DFT results

When HfCuSn (P4/nmm) is calculated with PBEsol, the lowest optical phonon frequency at Γ (imaginary shown as negative) is 38.68 cm-1, the e-ph resistivity at 300 K (I ∥ ab) is 23.11 uOhm cm, the 300 K lattice-scattering resistivity along c is 33.67 uOhm cm, the electron-phonon coupling constant λ is 0.421 and the electron mean free path (EMFP) at 300 K is 6.643 nm. We ran HSE06 on Zn4Hf4Bi3Sb (I4mm) and found that its calculated bandgap is 0.0 eV. We ran PBEsol on SrBaF4 (R-3m) and found that its elastic modulus C33 is 107.9 GPa, its elastic modulus C44 is 30.65 GPa, its νH is 0.314, its polycrystalline longitudinal elastic wave velocity vl is 4.729 km s⁻¹, its transverse wave speed cT in a polycrystalline solid is 2.464 km s⁻¹ and its θD from elastic constants is 315.6 K. When Y6Ge2TeSe3 (C2) is calculated with HSE06, the cell volume per atom is 25 Å³ per atom.